Simulation summary

compound	symmetry	functional	remark	energy relative to the P41212 structure [meV/atom]
quartz (SiO₂)	P3₂21	r2SCAN+D3(BJ)	doubtful: it includes the strain energy of another functional's geometry	-14.16